[Pt(C<sub>2</sub>O<sub>4</sub>)(H<sub>2</sub>O)<sub>2</sub>] (solvent: water), square planar, singlet, ligand bound by 2 carboxyl O; ligand, in any protonation state: oxalate / ωB97M-V/SMD//B3LYP-D4 with no outer waters / lowest Wiberg bond order from Pt to the ligand's carboxyl O 0.44 / highest Wiberg bond order from Pt to the ligand's carboxyl O 0.45 / Wiberg bond order from Pt to water 0.32